Within BEEF-vdW, bromine incorporated on the nitrogen sublattice in marcasite-type RuN2 (1/16 substitution) is found to have a density of states within about 0.4 eV of the Fermi level of 0.460 states/eV per atom.
GaAuY4O (P21/m) was studied in r2SCAN meta-GGA, where its lattice constant a equals 6.601 Å, its lattice constant b equals 6.591 Å and its lattice constant c equals 8.041 Å.